VV⁰ (side Ge, back Sn) in 3C-SiC at strain ε = (+2, +2, +1)% | PBE spin-spin tensor | zero-field splitting parameter D: 1344 MHz